Calculated properties

| Compound | Symmetry | Method | Result |
|---|---|---|---|
| BaCaSi | Pnma | r²SCAN | square root of the a-axis mean-square displacement of Si at 298 K 0.111 Å; rms displacement of Si along the b axis at 298 K 0.108 Å; u_rms,∥c(Si, 298 K) 0.112 Å |
| rhombohedral BiInSe₃ | R3m | r2SCAN+rVV10 | u_rms,∥c(Bi, 298 K) 0.134 Å; rms displacement of Bi perpendicular to c at 298 K 0.104 Å; u_rms,∥c(In, 298 K) 0.146 Å; rms displacement of In perpendicular to c at 298 K 0.117 Å; u_rms,∥c(Se, 298 K) 0.121 Å; rms displacement of Se perpendicular to c at 298 K 0.112 Å |
| hexagonal MoNiP₂ | P6₃/mmc | r²SCAN | u_rms,∥c(Mo, 298 K) 0.049 Å; rms displacement of Mo perpendicular to c at 298 K 0.057 Å; u_rms,∥c(Ni, 298 K) 0.060 Å; rms displacement of Ni perpendicular to c at 298 K 0.073 Å; u_rms,∥c(P, 298 K) 0.067 Å; rms displacement of P perpendicular to c at 298 K 0.060 Å |
| hexagonal BaCuAs | P6₃/mmc | r2SCAN+rVV10 | u_rms,∥c(Ba, 298 K) 0.095 Å; rms displacement of Ba perpendicular to c at 298 K 0.094 Å; u_rms,∥c(Cu, 298 K) 0.103 Å; rms displacement of Cu perpendicular to c at 298 K 0.100 Å; u_rms,∥c(As, 298 K) 0.104 Å; rms displacement of As perpendicular to c at 298 K 0.080 Å |
| YScS3 | Pnma | r²SCAN | square root of the a-axis mean-square displacement of S at 298 K 0.088 Å; rms displacement of S along the b axis at 298 K 0.105 Å; u_rms,∥c(S, 298 K) 0.096 Å |
| trigonal MgPdTeO₆ | P3̄1c | r²SCAN | u_rms,∥c(Mg, 298 K) 0.079 Å; rms displacement of Mg perpendicular to c at 298 K 0.079 Å; u_rms,∥c(Pd, 298 K) 0.062 Å; rms displacement of Pd perpendicular to c at 298 K 0.050 Å; u_rms,∥c(Te, 298 K) 0.063 Å; rms displacement of Te perpendicular to c at 298 K 0.051 Å |
| monoclinic K₃BaCu₇S₆ | C2/m | r²SCAN | square root of the a-axis mean-square displacement of Cu at 298 K 0.126 Å; rms displacement of Cu along the b axis at 298 K 0.128 Å; u_rms,∥c(Cu, 298 K) 0.127 Å; square root of the a-axis mean-square displacement of S at 298 K 0.106 Å; rms displacement of S along the b axis at 298 K 0.107 Å; u_rms,∥c(S, 298 K) 0.107 Å |
| clinopyroxene CaMnSi₂O₆ | - | r2SCAN+U | square root of the a-axis mean-square displacement of Si at 298 K 0.063 Å; rms displacement of Si along the b axis at 298 K 0.069 Å; u_rms,∥c(Si, 298 K) 0.063 Å; square root of the a-axis mean-square displacement of O at 298 K 0.083 Å; rms displacement of O along the b axis at 298 K 0.088 Å; u_rms,∥c(O, 298 K) 0.082 Å |